Simulation summary

F in-diffusion saddle point at the (111)-oriented Ir surface, the most weakly bound atom of an adsorbed layer of 5.2 F atoms/nm² (3 per cell), with the others left on the surface, between its most stable site on the surface and that 2.15 to 4.3 Å deep by rev-vdW-DF2 (remark: the saddle leads to a state with a displaced host atom; the saddle leads to a state with another adatom moved) => F height above the topmost atoms of the clean surface -3.37 Å, d_min(F–Ir) 2.02 Å, r(F···F) to the closest other F in the layer 6.08 Å, Bader charge of the fluorine atom -0.63 e
PH3 adsorbed on the clean β-Si3N4(10-10) surface, associative (non-dissociative) adsorption at 0.76 nm⁻² by r2SCAN+rVV10 => net Bader charge of the adsorbate 0.10 e, vacuum-level change caused by the adsorbate -1.36 eV
monoclinic ZrO2 in P21/c, Mo on Zr's site, charge +1, spin 1/2, about C1 symmetry, nucleus: Zr with 7 O at 2.03 to 2.28 Å, 3.32 Å from the atom with the most spin by PBEsol on HSE06 geometries (remark: hardly checked against measurements for such a metal; the isotropic part is numerically unsure by about 3 MHz; the isotropic part lacks core polarization) => a_iso(⁹¹Zr) -6.22 MHz
amorphous In-Ga-Zn-O (In:Ga:Zn = 3:1:1), Zn atom (bonded to 4 O; 3.77 Å from the defect) at an O vacancy holding one H (charge +1; as H on metal; the missing O was bonded to 2 In and 1 Ga; nearest metals Ga at 1.8 Å, In at 2.1 Å, In at 2.6 Å, In at 3.2 Å and In at 3.7 Å) by r²SCAN (remark: not checked against measurements; a learned potential made the glass; without the cell's charged background, about 0.2 eV higher per unit of positive charge; with the core hole its sign may differ) => ΔE_B(Zn 1s, initial state) with respect to the pristine-film Zn average 0.31 eV, initial-state ΔBE(Zn 1s) vs. the same atom without the defect -0.01 eV